## SiOCH model surface of methylated a-SiO2 (2.8 Si-CH3/nm², 1.4 OH/nm²), tricarbonyl(trimethylenemethane)ruthenium adsorbed on a full inhibitor layer of methanesulfonic acid (bound by MeSO3H + OH* → CH3SO3* + H2O; 0.7 per nm²), supercell area of 1.45 nm²
HSE06-D3(BJ)//r2SCAN+rVV10 results
remark: not checked against measurements; one patch of a glass that a learned potential made; the slab may have a lower form
molecular adsorption energy, E(surface + molecule) − E(surface) − E(molecule): -0.57 eV

## amorphous Al2O3 surface with an OH density of 7.2 nm⁻², W(CO)6 adsorbed on a full inhibitor layer of aniline (bound by aniline + OH* → C6H6N* + H2O; 4.5 per nm²), less one molecule per cell,, supercell area of 1.11 nm²
optB88-vdW//r2SCAN+rVV10 results
remark: not checked against measurements; one patch of a glass that a learned potential made; the slab has a lower form
molecular adsorption energy, E(surface + molecule) − E(surface) − E(molecule): -0.63 eV

## clean W(110), (tert-butylimido)tris(dimethylamido)tantalum adsorbed on a full inhibitor layer of aniline (bound by aniline → C6H6N* + ½ H2; 2.0 per nm²), less one molecule per cell,, supercell area of 1.48 nm²
rev-vdW-DF2//r2SCAN+rVV10 results
remark: not checked against measurements
molecular adsorption energy, E(surface + molecule) − E(surface) − E(molecule): -1.99 eV

## clean Ru(0001), HfCl4 adsorbed on a full inhibitor layer of butanoic acid (bound by nPrCOOH → C4H7O2* + ½ H2; 6.3 per nm²), supercell area of 1.57 nm²
r2SCAN+rVV10 results
remark: not checked against measurements
molecular adsorption energy, E(surface + molecule) − E(surface) − E(molecule): -0.34 eV

## amorphous HfO2 with 6.7 OH per nm², pentakis(dimethylamido)tantalum adsorbed, 1.19 nm² cell
HSE06-D3(BJ)//r2SCAN+rVV10 results
remark: not checked against measurements; a lower, reacted state exists; one patch of a glass that a learned potential made
molecular adsorption energy, E(surface + molecule) − E(surface) − E(molecule): -1.42 eV

## clean Cu(111), tris(dimethylamino)silane adsorbed, supercell area of 0.88 nm²
optB88-vdW//r2SCAN+rVV10 results
remark: not checked against measurements
molecular adsorption energy, E(surface + molecule) − E(surface) − E(molecule): -0.91 eV

## amorphous Si3N4 with 4.3 NH2 and 4.3 NH per nm², bis(cyclopentadienyl)dimethylhafnium adsorbed on a full inhibitor layer of acetylacetone (enol) (bound by Hacac + NH2* → C5H7O2* + NH3; 3.4 per nm²), less one molecule per cell,, 1.16 nm² cell
HSE06-D3(BJ)//r2SCAN+rVV10 results
remark: not checked against measurements; one patch of a glass that a learned potential made; the slab has a lower form
molecular adsorption energy, E(surface + molecule) − E(surface) − E(molecule): -0.80 eV

## clean Mo(110), dicarbonyl(methylcyclopentadienyl)(nitrosyl)molybdenum adsorbed on a full inhibitor layer of butanethiol (bound by BuSH → C4H9S* + ½ H2; 5.9 per nm²), supercell area of 1.54 nm²
r2SCAN+rVV10 results
remark: not checked against measurements
molecular adsorption energy, E(surface + molecule) − E(surface) − E(molecule): -0.45 eV

## bare TiN(100), butanethiol adsorbed, 1.16 nm² cell
optB88-vdW//r2SCAN+rVV10 results
remark: not checked against measurements
molecular adsorption energy, E(surface + molecule) − E(surface) − E(molecule): -1.07 eV